compound  space group  case  method  remark  result  lab value
SnPb4SSe4  C2/m  (100) slab, t_film = 12.3 Å  rev-vdW-DF2  -  conduction band minimum below the vacuum level 4.1 eV  -
BaSrCu2Si2  P-3m1  -  PET-OMAD-S (machine-learned potential)  -  Voigt–Reuss–Hill shear modulus 22.07 GPa; VRH-averaged elastic modulus E 58.41 GPa; C11 90.05 GPa; C12 58.18 GPa; C13 31.04 GPa; C33 81.40 GPa  -
IrMn2Hf3  P4/mmm  (110) slab, t_film = 8.9 Å  PBEsol  -  average nearest-neighbour interatomic distance 2.672 Å; slab thickness between the outermost nuclei 6.914 Å; shortest interatomic distance 2.624 Å  -
Pb3ZnSi2  Pn-3m  -  WC  -  formation energy from the elements 0.4 eV per atom  -
Cs2CdNiF6  Fm-3m  Al substituting for Cd, 1 in 4  HLE16  not the ground state  total spin magnetic moment of the cell 7 Bohr magnetons; largest single-site spin moment (m_max) 1.634 Bohr magnetons  -
Ag4CuIn  P4/mmm  neutral Ag vacancy (12-fold site), 24-atom cell, from the pure elements  optPBE-vdW  doubtful: it includes the strain energy of another functional's geometry  energy of formation 0.3 eV  -
OsMoV2  Fm-3m  -  r²SCAN  -  computed E_gap 0.0 eV  -
AlCuPtTi  F-43m  (110) slab, t_film = 8.6 Å  r2SCAN+SOC  -  work function 4.4 eV  -
Y2Pt2Ga3  P-1  -  TASK  -  density of electronic states g(E) within roughly 0.4 eV on either side of the Fermi level 0.478 states/eV per atom  -
Cs4PtO4  I4/m  N substituting for O, 1 in 16  HSE06  doubtful: the cell isn't fully relaxed  density of electronic states g(E) within roughly 0.4 eV on either side of the Fermi level 0.222 states/eV per atom  -
AlAgSe2  P-4m2  Zn on the Ag site (Zn_{Ag}), 1 of 8 replaced  PBEsol+D3(BJ)  -  computed largest gap near EF 0.549 eV; computed E_LUMO − E_HOMO 0.000 eV  undoped AlAgSe2 (chalcopyrite, I-42d): band gap 2.55 eV
Pd14CrV  P4/mmm  neutral Pd vacancy (Vac_{Pd}) (site 5 of 5), 32-atom supercell  r²SCAN  -  average outward breathing displacement of the defect's nearest neighbours -0.049 Å; largest displacement of a host atom 0.108 Å  -
CoSeBr  Pmmn  -  TASK  -  computed E_gap 0.0 eV  -
Cu2GeS3  Imm2  Au on the Ge site (Au_{Ge}), 1 of 5 replaced  PBEsol  -  energy of substitution 1.3 eV  -
WP4  C2/c  -  r²SCAN  -  shortest interatomic distance 2.204 Å  -
NaRb2P  P63/mmc  -  r2SCAN+SOC  -  hole eff. mass (directional harmonic avg.) 1.278 m_e  -
Mg6GaAl  P4/mmm  -  r2SCAN+SOC  -  density of electronic states g(E) within roughly 0.4 eV on either side of the Fermi level 0.392 states/eV per atom  -
AlW6Ta  P4/mmm  Zn on the Al site (Zn_{Al}), 1 of 4 replaced  PBEsol  -  energy of substitution 1.0 eV  -
MgYTl  -  (10-10) film, about 13 Å thick, with Al for the outermost Tl  PBEsol  -  density of electronic states g(E) within roughly 0.2 eV on either side of the Fermi level 0.755 states/eV per atom  -
Cs2CaCd2S4  C2/m  -  PET-OMAD-S (machine-learned potential)  -  compression modulus 28 GPa  -
Hf2Ge  I4/mcm  Ta on the Hf site (Ta_{Hf}), 1 of 16 replaced  r²SCAN  -  energy of substitution 0.5 eV  -
GaRuMg2  P63/mmc  (10-10) slab, t_film = 3.7 Å  HSE06  -  work function 3.3 eV  -
CoPt2  I41/amd  (110) surface, 4.0 Å film  PBEsol  -  average nearest-neighbour interatomic distance 2.515 Å; slab thickness between the outermost nuclei 2.623 Å; shortest interatomic distance 2.429 Å  -
Co3RuLa2  P63/mmc  (10-10) slab, t_film = 8.9 Å  PBEsol+DMFT  -  largest paramagnetic-state d-shell local moment at long times 0.903 Bohr magnetons; largest equal-time local magnetic moment of any d shell 1.621 Bohr magnetons; quasiparticle mass enhancement 1.929  -
NiPdY4  C2/c  (001) slab, t_film = 5.1 Å  GAM  -  density of electronic states g(E) within roughly 0.2 eV on either side of the Fermi level 1.218 states/eV per atom  -
Ga4YMg2  C2/c  (001) slab, t_film = 8.7 Å  LDA  -  density of electronic states g(E) within roughly 0.2 eV on either side of the Fermi level 0.553 states/eV per atom  -
Nb3C2  R-3c  (0001) surface, 7.5 Å film  HSE06  -  work function 4.7 eV  -
LaAuGaAl2  -  (100) film, about 9 Å thick ({100} on the underlying tetragonal axes), with Zn for the outermost Al  r²SCAN  -  density of electronic states g(E) within roughly 0.2 eV on either side of the Fermi level 0.620 states/eV per atom  -
Pb3Mg2S3Se2  R3m  (11-20) slab, t_film = 8.1 Å  rVV10  doubtful: the cells may differ in a second way, such as a distortion that only some of them made, so their differences needn't come from the stated change  computed E_gap 1.7 eV  -
Rh4TiZr3  P4/mmm  (110) slab, t_film = 11.0 Å  PBEsol  -  density of electronic states g(E) within roughly 0.2 eV on either side of the Fermi level 0.923 states/eV per atom  -
CuMoZr2  P4/mmm  -  PBEsol  without LO-TO splitting  highest Γ-point phonon frequency 230 cm⁻¹  -
Y3CBi  P63/mmc  (10-10) surface, 17.5 Å film  HSE06  doubtful: it includes the strain energy of another functional's geometry  surface formation energy 0.5 J m-2  -